DFT results

When a Fe interstitial defect in 4H-SiC (at the chemical-potential limit giving the lowest formation energy, Δμ(Fe) = -0.1 eV (elemental reference)) is calculated with r²SCAN with HSE06 band edges (remark: a lower state may be missing; an unsure finite-size correction; not checked against measurements), the formation energy with Fermi level at valence band top (charge +3) is 2.77 eV.